Calculated properties

formula, space group, case, functional, remark, formation energy [eV/atom]
Ti2Ir, Fd-3m, -, PBEsol, -, -0.60
WRh, "Pmma, No. 51", -, r2SCAN, -, -0.16
RbNa3Ga4H4, Pm, -, r2SCAN, -, -0.20
Fe9Co2Mn, "P4/mmm, No. 123", -, SevenNet-0 (machine-learned potential), -, -0.09
Ba4La4Sb3As, "Amm2, No. 38", -, PBEsol, -, -0.91
Ti3Fe2Pt, "P4/mmm, No. 123", -, PBEsol, -, -0.59
TaTiW2, "Fm-3m, No. 225", -, PBEsol, -, -0.02
AlBNSb, "P3m1, No. 156", -, LDA, doubtful: it includes the strain energy of another functional's geometry, -0.19
K2AgMnBr6, "C2/m, No. 12", FM, PBEsol, -, -1.16
FePtO4, "Imm2, No. 44", -, HSE06, -, -0.81
Mo2SnSi, "R3m, No. 160", -, r2SCAN, -, 0.28
K2AgAuSe2, "P-6m2, No. 187", -, r2SCAN+D3(BJ)-ATM, -, -0.80
Ag4Cu3Al, "I4/mmm, No. 139", -, OFR2, -, 0.04
Ba2H3Br, P-3m1, -, RPA@r2SCAN, -, -1.17
AlPd6Te, "P4/mmm, No. 123", -, optB88-vdW, -, -0.34
In3BiTe2, "I4/mmm, No. 139", -, LAK, -, -0.25
TaS3 (tantalum trisulfide), "P21/m, No. 11", -, r2SCAN+rVV10, doubtful: it includes the strain energy of another functional's geometry, -1.00
In5AlP4Sb2, P3m1, -, MS0, doubtful: it includes the strain energy of another functional's geometry, -0.21
InAlSe2, "P4/mmm, No. 123", -, revTPSS, doubtful: it includes the strain energy of another functional's geometry, -0.37
Pb2CdS2Se, "C2, No. 5", -, r2SCAN+SOC, doubtful: it includes the strain energy of another functional's geometry, -0.59
Ca2NiLi3Ga4, P-4m2, -, HSE06, doubtful: it includes the strain energy of another functional's geometry, -0.26
Cd5Be2Se2Te5, "R3m, No. 160", -, r2SCAN, -, -0.49
Nb3Ru6AlNi2, "Immm, No. 71", -, PBEsol, -, -0.21
Cu2CoI4, "Fmm2, No. 42", -, MACE-MPA-0 (machine-learned potential), -, -0.25